DFT-HSE06 gives a Ca–Cu defect pair (Ca<sub>Al</sub>–Cu<sub>i</sub>) in sapphire (Al<sub>2</sub>O<sub>3</sub>) (charge +2, spin 1, about C1 symmetry, nucleus: Al with 6 O at 1.80 to 1.99 Å and 1 Cu at 2.27 Å, 2.27 Å from the atom with the most spin) a quadrupole coupling eQVzz/h of ²⁷Al of -1.12 MHz, a field-gradient asymmetry η of 0.48, a net spin on the atom (in its Voronoi cell) of -0.006 electrons, a net s spin on the atom (in its PAW sphere) of -0.001 electrons, a net p spin on the atom (in its PAW sphere) of -0.002 electrons and a net d spin on the atom (in its PAW sphere) of -0.001 electrons.

PBEsol on HSE06 geometries gives a C–S defect pair (C<sub>N</sub>–S<sub>N</sub>) in w-AlN (charge +1, spin 1/2, about Cs symmetry, nucleus: Al with 4 N at 1.88 to 1.90 Å, 4.76 Å from the atom with the most spin, mean of 2 alike) a quadrupole coupling eQVzz/h of ²⁷Al of 2.45 MHz and a net spin on the atom (in its Voronoi cell) of 0.005 electrons.